formula; system; theory; remark; net growth per cycle (GPC) of Mo at 300 °C [atoms/nm²]; net growth per cycle (GPC) of Mo at 400 °C [atoms/nm²]
Mo-on-Mo(110) thermal ALD (MoO2(acac)2 → H2O); doses: 10 Pa for 2 s then 100 Pa for 10 s, with 5 s purges, acac: acetylacetonate; a mean-field microkinetic model on r2SCAN+rVV10//rev-vdW-DF2 (worse than guessing on published processes); "this model missed its lab check; the model has no sink for the precursor's carbon, so any that stays limits growth; saturation is unsure, as dense layers rebuild the surface; no growth of Mo, with solid MoO2 favoured; that may be false, as this functional puts deposition too far uphill"; 0.00; 0.00